{"formula": "Be5Mn3Nb4", "sg": "P-6m2, No. 187", "xc": "r2SCAN", "density [g/cm³]": 6.46, "cohesive energy [eV/atom]": 4.66, "states at Fermi level [per eV per atom]": 0.59}